Computed values

When spinel Rh$_{2}$CoS$_{4}$ (elements: metals) is calculated with r2SCANh, the minimum site-exchange energy of two unlike atoms is 1.52 eV.

When K$_{6}$OTe$_{2}$ [P$\bar{3}$m1] is calculated with HSE06, the calculated E$_{g}$ is 2.65 eV.

When CuPdHf [I4mm] is calculated with r²SCAN, the shear modulus is 63 GPa and the Young's modulus of elasticity is 168 GPa.

When Y$_{2}$MnSi$_{2}$ [C2/m, #12] is calculated with r²SCAN, the E$_{f}$ is -0.78 eV per atom.

When a CsCdNO$_{3}$Br$_{2}$(11$\bar{2}$0) slab [P6$_{3}$/mmc] is calculated with HSE06, with the vacuum from r2SCAN+rVV10, the ionization potential from the HSE06 hybrid functional is 7.52 eV and the depth of the HSE06 conduction band edge below the vacuum level at the most stable surface is 2.73 eV.

We ran HSE06 on CaSr$_{2}$O$_{3}$ [Fddd] and found that its calculated minimum vertical gap between the valence and conduction bands is 4.89 eV.

We ran RPBE on the (012) surface of FeCo3B4 [Pm] (remark: on the FeCoB2 side of (012), next to B, Co and Fe) and found that its RPBE dissociative adsorption energy of H$_{2}$ (adjacent fragments) is -0.52 eV.

We ran r²SCAN on calcium zinc oxysulfide [P6$_{3}$mc] (remark: no self-trapped carrier was found) and found that its hole self-trapping energy is 0.00 eV.

When Ca$_{3}$GeH$_{2}$ [Cmcm] is calculated with HSE06, the calculated minimum vertical gap between the valence and conduction bands is 0.80 eV and the calculated band-gap energy (incl. SOC) is 0.79 eV.

We ran r2SCAN+rVV10 on CuSi2P3 [Cc] and found that its net spin moment is 0.00 μ_B/atom.

We ran r2SCAN, against HSE06's band edges on a vanadium dopant on an Ag site in Cu$_{3}$Ag$_{3}$P$_{2}$S$_{8}$ [P1] and found that its donor ionization energy is 0.92 eV, its acceptor level position above E$_{v}$ is 1.83 eV and its depth of the defect's deepest level from the nearer band edge is 0.92 eV.

When Rb3BiSe3 [P213] is calculated with r2SCAN+rVV10, the average volume per atom is 36.6 Å³/atom.

When WLuO$_{4}$ [P2/c] is calculated with r²SCAN, the shear modulus is 69 GPa and the Young's modulus of elasticity is 183 GPa.

We ran r²SCAN on Ca3Cu8Sn4 [P63mc] and found that its ΔE_H* (r2SCAN) is -0.649 eV.

When B20 RuGe [P2$_{1}$3] is calculated with r2SCAN+rVV10, the shear modulus is 93 GPa and the Young's modulus of elasticity is 242 GPa.

We ran HSE06 on RuSn$_{15}$Bi$_{16}$O$_{56}$ [P$\bar{1}$] and found that its calculated E$_{g}$ is 2.33 eV.

When strontium zinc oxysulfide [P6$_{3}$mc] is calculated with r²SCAN, the calculated density is 4.35 g/cm^3, the signed distance to the hull of all other phases (positive above) is -3 meV per atom and the cohesive energy per atom is 4.32 eV per atom.

We ran r²SCAN on Pt$_{5}$TaTi$_{2}$ [Ibam] and found that its bulk modulus B$_{0}$ is 224 GPa.

We ran r²SCAN on AlMgLa$_{3}$BaO$_{8}$ [Amm2] and found that its calculated density is 6.39 g/cm^3, its signed distance to the hull of all other phases (positive above) is 35 meV per atom and its cohesive energy per atom is 6.40 eV per atom.

We ran r2SCAN+rVV10 on a (20$\bar{2}$1) slab of sodium hexachloromolybdate(III) [P$\bar{3}$1c] and found that its surface energy σ is 0.30 J m⁻².

We ran r²SCAN on V$_{5}$Mg$_{8}$O$_{16}$ [P1] and found that its bulk modulus B$_{0}$ is 168 GPa.

We ran r2SCAN+D4 on Ta3Te4Se2 [C2/m] and found that its bulk modulus B$_{0}$ is 33 GPa.

We ran r²SCAN on K$_{2}$Se$_{2}$O$_{7}$ [C2/c] and found that its bulk modulus B$_{0}$ is 26 GPa.

When Ti$_{3}$Ca$_{2}$O$_{8}$ [C2/m] is calculated with r²SCAN, the calculated density is 3.66 g/cm^3, the signed distance to the hull of all other phases (positive above) is 9 meV per atom and the cohesive energy per atom is 6.56 eV per atom.

We ran r²SCAN on Rb2SnO3 [Cmcm] and found that its net spin moment is 0.00 μ_B/atom.

When a Rh$_{3}$NiCa$_{2}$(01$\bar{1}$2) slab [R$\bar{3}$m] (without spin polarization) is calculated with r²SCAN, the work function φ is 3.49 eV.

We ran r2SCAN+rVV10 on Cr$_{2}$ThGe$_{2}$C [P4/mmm] and found that its shear modulus is 96 GPa and its Young's modulus of elasticity is 235 GPa.

When samarium sesquitelluride [Pnma] is calculated with r²SCAN, the calculated density is 7.08 g/cm^3 and the signed distance to the hull of all other phases (positive above) is -59 meV per atom. Measurements on it find a density of 7.31 g/cm³ (orthorhombic).

When Rb2Te2 [Pbam] is calculated with r2SCAN+rVV10, the bulk modulus B$_{0}$ is 17 GPa.

We ran r2SCAN+rVV10 on lanthanum(III) iodide [Cmcm] and found that its calculated density is 5.52 g/cm^3, its signed distance to the hull of all other phases (positive above) is -187 meV per atom and its cohesive energy per atom is 3.92 eV per atom. Measurements on it find a density of 5.63 g/cm³ and a cohesive energy of 3.67 eV per atom (heats of formation).

We ran r²SCAN on the (100) surface of SrLa2O4 [Fd-3m] and found that its surface energy σ is 0.83 J m⁻².

When CaGdThP$_{3}$O$_{12}$ [P1] is calculated with HSE06, the calculated minimum vertical gap between the valence and conduction bands is 6.69 eV and the calculated band-gap energy (incl. SOC) is 6.48 eV.